Simulation summary

GGA-PBEsol predicts that TiWGe2Si2 (space group C2) has a lowest optical phonon at the zone centre (negative if imaginary) of 117.8 cm⁻¹, an electron-phonon coupling constant λ of 0.440 and an electrons' mean free path at 300 K of 5.210 nm. r2SCAN+D4 predicts that AlZnBO4 (space group I-4) (-1.6% (001) biaxial strain) has a lowest optical phonon at the zone centre (negative if imaginary) of 191.5 cm⁻¹, a mean electronic relative permittivity of 2.961, a long-wavelength refractive index (mean over directions) of 1.721 and a birefringence (extraordinary less ordinary index) of 0.002. r2SCAN+D3(BJ) predicts that SnHfS2Te2 (space group P3m1) (+1% [11-20] uniaxial strain) has a lowest optical phonon at the zone centre (negative if imaginary) of 16.09 cm⁻¹. GGA-PBEsol gives TlHf2N (space group P63/mmc) a lowest optical phonon at the zone centre (negative if imaginary) of 43.42 cm⁻¹. MACE-MPA-0 (machine-learned potential) gives VTiCN (space group P4/nmm) a lowest optical phonon at the zone centre (negative if imaginary) of 150.1 cm⁻¹. PET-OMAD-S+D3(BJ) (machine-learned potential) predicts that TiCdSeO6 (space group P312) has a lowest optical phonon at the zone centre (negative if imaginary) of 86.59 cm⁻¹. GGA-PBEsol gives MgCu2PbTe4 (space group I-42m) a lowest optical phonon at the zone centre (negative if imaginary) of 39.28 cm⁻¹. vdW-DF2 gives In3Ag2 (space group P-3m1) a lowest optical phonon at the zone centre (negative if imaginary) of 25.11 cm⁻¹.